compound	case	theory	remark	energetically favored charge state with the Fermi level at the top of the valence band of amorphous In3GaZn2O8 [e]	q at E_F = E_CBM of amorphous In3GaZn2O8 [e]
Zn_Hf near the a-HfO2/a-In3GaZn2O8 interface	6-coordinated site (all O) in amorphous In3GaZn2O8, 0.1 Å away from interface 1	TASK	one site in one model; shallow levels aren't counted	0.00	-2